Simulation summary

crystal & space group & case & method & remark & result \\
\hline
Ba$_{6}$SrZrB$_{6}$O$_{18}$ & #148 & boron vacancy & r2SCAN with HSE06 band edges & further charges may be stable & transition level above valence band (-1/-3) 2.89 eV; transition level below conduction band (-1/-3) 2.98 eV \\
La$_{4}$N$_{2}$Se$_{3}$ & #15 & hydrogen interstitial, in the growth that favours it most & r2SCAN+rVV10 with HSE06 band edges & - & formation energy with Fermi level at valence band top (charge +1) -0.98 eV; formation energy with Fermi level at valence band top (charge -1) 2.54 eV \\
TiZrPb$_{2}$O$_{6}$ & #160 & aluminum replacing zirconium, in the growth that favours it most & r2SCAN with HSE06 band edges & further charges may be stable & formation energy with Fermi level at valence band top (charge +1) 1.20 eV; formation energy with Fermi level at valence band top (charge -1) 1.87 eV \\
RuIrO4 & I41md & (101) surface, ending in O over RuO2, O and Ir & r2SCAN meta-GGA & - & work function 5.97 eV \\
(101)-oriented Fe$_{3}$YBa$_{2}$O$_{8}$ surface & #123 & terminated by O over YFeO, from the bulk band edges & r2SCAN+U & - & electron affinity 2.95 eV \\
monoclinic HfO$_{2}$ & - & scandium–lutetium complex (Sc$_{\mathrm{Hf}}$–Lu$_{\mathrm{Hf}}$) & PBE0 & - & transition level above valence band (0/-2) 1.33 eV \\
BaAu2SiSe4 & I222 & (010) surface, ending in 2 Se over BaAu2Si & r2SCAN+rVV10 & - & surface energy 0.30 J/m2 \\
Y3ONS2 & C2/m & Y vacancy, site 4i at 0.2 0 0.67 & r2SCAN with HSE06 band edges & - & unpaired electrons (charge +3) 0.00; unpaired electrons (charge +2) 1; unpaired electrons (charge +1) 0.00; unpaired electrons (charge 0) 1; unpaired electrons (charge -1) 0.00; unpaired electrons (charge -2) 1 \\
SrZn$_{2}$As$_{2}$O$_{8}$ & #14 & strontium vacancy & r2SCAN with HSE06 band edges & further charges may be stable & zero phonon line (electron capture at charge -1) 2.89 eV; relaxation energy (electron capture at charge -1) 1.21 eV; mean phonon energy (electron capture at charge -1) 63 meV; lower bound on the Huang Rhys factor (electron capture at charge -1) 19.2; classical barrier to nonradiative capture (electron capture at charge -1) 0.59 eV; emission peak if radiative (electron capture at charge -1) 1.68 eV \\
(100)-oriented Sc$_{5}$SiSe$_{4}$ surface & #87 & terminated by half a layer of ScSe over ScSi & r2SCAN meta-GGA & - & work function 3.47 eV \\
(0001)-oriented Al$_{3}$Zr$_{5}$C surface & #193 & terminated by half a layer of Zr$_{2}$C over Zr$_{3}$Al$_{3}$ & r2SCAN meta-GGA & - & outer atoms move out from slab middle (Zr) -0.07 Å; outer atoms move out from slab middle (C) -1.06 Å \\
kyawthuite (BiSbO$_{4}$) & - & electron self-trapping & r2SCAN meta-GGA & - & level below conduction band 0.95 eV; distortion energy 0.95 eV \\
La$_{2}$O$_{3}$ & #164 & Be$_{\mathrm{i}}$ diffusion, hexagonal, 2+ charge state & r2SCAN meta-GGA & The lowest form's or the saddle's largest moves, in the smaller cell and then in HSE06, add up to over 0.8 Å, so HSE06's value is less sure; At the lowest form, HSE06 distorts the whole of the smaller supercell about twice as far as r2SCAN does & migration barrier (within the (0 0 1) plane) 0.75 eV; upper bound on the migration barrier (in all three dimensions) 1.69 eV \\
Ag2P3 & C2/m & Ag vacancy, site 4h at 0 0.1 0.5, in the growth that favours it most & r2SCAN with HSE06 band edges & - & formation energy with Fermi level at valence band top (charge +1) 1.34 eV; formation energy with Fermi level at valence band top (charge -1) 1.31 eV \\
BiLu$_{2}$O$_{2}$ & #139 & neutral oxygen vacancy, O-rich & r2SCAN meta-GGA & - & unrelaxed formation energy 6.80 eV \\
(110)-oriented Na$_{2}$VO$_{8}$P$_{2}$ surface & #14 & terminated by O over O and O, from the bulk band edges & r2SCAN+U & - & ionization potential 7.20 eV \\